According to PBE0-D3(BJ), the gas-phase reaction YCp2(nPr) → YCp2 + nPr has an Y-C bond distance to the departing ligand in the reactant complex of 2.359 angstrom, a summed Wiberg-Mayer bond order to the departing ligand of 0.69, a relaxed force constant of the breaking bond of 142 N/m, a QTAIM charge of the leaving ligand in the reactant of -0.62 e and an electronic dissociation energy to unrelaxed fragments of 317 kJ mol⁻¹.